We ran r2SCAN+rVV10 on the band of the wag of GeH2 bonded to two Si (mixed with the twist of GeH2 bonded to two Si; one mode per cell) at the reacting site before the step H* + H* → H2(g) (with one atom from each of two neighbouring top atoms that aren't dimerised (SiH-H and GeH-H); each site atom also has an outer H) on hydrogen-covered 2×1 silicon (001) surface (lateral cell size 2.4 nm²) and found that its harmonic frequency ω is 588 cm^-1 and its harmonic frequency ω of the deuterated analog (D for H) is 422 cm^-1.

When a gain peak (mostly the bend of OH bonded to two Al and Mo) in the infrared difference spectrum (after less before, reacting groups only, field normal to the surface, 20 cm-1 line width) of the step O-H* + MoOCl4 → O-MoOCl3* + HCl on surface-hydroxylated α-Al2O3(0001) with bridge-bonded OH at an areal density of 15.3 nm⁻² (lateral cell size 1.4 nm²) is calculated with r2SCAN+rVV10 (remark: such values missed their lab check in r2SCAN+rVV10; the product may have lower forms), the harmonic frequency ω is 1147 cm^-1.

We ran rev-vdW-DF2 on the band of the bend of OH bonded to two Ta (the higher in wavenumber of 2 such; one mode per cell) on amorphous Ta2O5 surface with 4.7 OH groups per nm² (lateral cell size 1.3 nm²) (remark: such values missed their lab check in r2SCAN+rVV10; one small patch, and a learned potential made the glass) and found that its harmonic frequency ω is 938 cm^-1.

When H(i) in monoclinic zirconium dioxide (space group P21/c) (charge +1, C1 symmetry, local vibrational mode: the 2nd highest of 2, a bend or wag of H across its bond to O) is calculated with r²SCAN, the harmonic frequency ω is 931 cm^-1 and the harmonic wavenumber after ¹⁶O → ¹⁸O isotopic substitution of one oxygen atom 0.98 Å from the defect's hydrogen is 928 cm^-1.

When the band of the in-plane vibration of H bonded to three Mo (the higher in wavenumber of 2 such; one mode per cell) at the reacting site before the step Cl* + H* → HCl (earlier: HCl dissociates at a bond to H) on clean Mo(110) (lateral cell size 1.1 nm²) is calculated with GGA-PBEsol (remark: such values missed their lab check in r2SCAN+rVV10), the harmonic frequency ω is 910 cm^-1.

When the band of the up-and-down vibration of H bonded to three Cu (one mode per cell) at the reacting site after the step EtSH → SEt* + H* (EtSH dissociates at a bond to H) on bare Cu(111) (0.9 nm² cell) is calculated with GGA-PBEsol (remark: such values missed their lab check in r2SCAN+rVV10; the product may have lower forms), the harmonic frequency ω is 1102 cm^-1.

We ran GGA-PBEsol on the band of the symmetric Hf-Cl stretch of Cl bonded to Hf (mixed with the motion of the slab's own bonds; one mode per cell) at the reacting site after the step O-H* + HfCl4 → O-HfCl3* + HCl on hydroxylated MgO(111), with 13.1 bridging OH per nm² (lateral cell size 0.9 nm²) (remark: such values missed their lab check in r2SCAN+rVV10; the product may have lower forms; less sure, as it couples to atoms that were held) and found that its harmonic frequency ω is 313 cm^-1.

We ran GGA-PBEsol on the band of the scissor of CH2 bonded to C and S (one mode per cell) at the reacting site after the step EtSH → SEt* + H* (EtSH dissociates at a bond to H) on bare Ru(0001) (1.0 nm² cell) (remark: such values missed their lab check in r2SCAN+rVV10; the product may have lower forms) and found that its harmonic frequency ω is 1375 cm^-1.

We ran ωB97X-D3(BJ) on gaseous ClO2⁻ (singlet, anion of: chlorine dioxide) and found that its ω_1 (harmonic, 3 modes in ascending order) is 400 cm^-1, its ω_2 (harmonic, 3 modes in ascending order) is 858 cm^-1 and its ω_3 (harmonic, 3 modes in ascending order) is 924 cm^-1.

We ran r2SCAN+rVV10 on a gain peak (mostly the Si-H stretch of SiH bonded to two C and Si) in the infrared difference spectrum (after less before, reacting groups only, field normal to the surface, 20 cm-1 line width) of the step CH3(g) + H* → CH4(g) (at a surface Si atom) on H-covered 3C-SiC(001)-2×1 (lateral cell size 1.5 nm²) (remark: the product may have lower forms) and found that its harmonic frequency ω is 2169 cm^-1.

When the band of the Si-O stretch of OH bonded to Si (mixed with the motion of the slab's own bonds; bend of OH bonded to Si; 6 modes per cell) at the reacting site before the step O-H* + O-MoCl4* → (O)2MoCl3* + HCl (earlier: MoCl5 binds at O-H and loses Cl as HCl) on amorphous SiO2 surface with 4.1 OH groups per nm² (lateral cell size 1.5 nm²) is calculated with rev-vdW-DF2 (remark: such values missed their lab check in r2SCAN+rVV10; one small patch, and a learned potential made the glass), the intensity-weighted mean harmonic frequency is 969 cm^-1.

We ran GGA-PBEsol on the band of the Mo-O stretch of O bonded to Mo (one mode per cell) at the reacting site after the step O-H* + MoO2Cl2 → O-MoO2Cl* + HCl on OH-terminated wurtzite ZnO(0001) (5.6 bridging OH nm⁻²) (lateral cell size 1.1 nm²) (remark: such values missed their lab check in r2SCAN+rVV10; the slab has an unscreened polarization field; the product may have lower forms) and found that its harmonic frequency ω is 989 cm^-1.

We ran HSE on the H(i)–P(Ge) pair in diamond-cubic germanium (space group Fd-3m) (at the measured lattice, charge 0, C3v symmetry, local vibrational mode: the 2nd highest of 4, a bend or wag of H across its bond to Ge, 2-fold degenerate) (remark: the structure may be metastable in r2SCAN) and found that its harmonic wavenumber for a supercell of 64 lattice sites with single-k-point sampling is 788 cm^-1.

When the band of the rock of NH2 bonded to Si (mixed with the rock of CH2 bonded to C and N; rock of CH3 bonded to C; the 3rd highest in wavenumber of 3 such; one mode per cell) at the reacting site after the step N-H* + Hf(NEtMe)4 → N-Hf(NEtMe)3* + HNEtMe on (0001)-oriented β-Si3N4 with 6.0 NH2 and 6.0 NH surface species per nm² (lateral cell size 1.5 nm²) is calculated with rev-vdW-DF2 (remark: such values missed their lab check in r2SCAN+rVV10; the product may have lower forms), the harmonic frequency ω is 781 cm^-1.

We ran PBEsol at r2SCAN's lattice on the H(i)–C(i) pair in carbon (space group Fd-3m) (charge -1, Cs symmetry, local vibrational mode: the highest of 7 found about its light atoms, mainly a stretch of C-H) and found that its harmonic frequency ω is 3649 cm^-1.

When H(i) in tungstenite (tungsten disulfide) (space group P63/mmc) (2H polytype, at the measured lattice, charge 0, Cs symmetry, local vibrational mode: the 4th highest of 4, mostly of atoms other than the defect's H, in a phonon gap) is calculated with r²SCAN (remark: its lab check passed, but had no case like this), the harmonic frequency ω is 240 cm^-1, the harmonic wavenumber with deuterium substituted for the hydrogen atom of the defect is 233 cm^-1 and the harmonic wavenumber ω for ³⁴S labelling of a single ³²S site at a distance of 1.43 Å from the defect H atom is 234 cm^-1.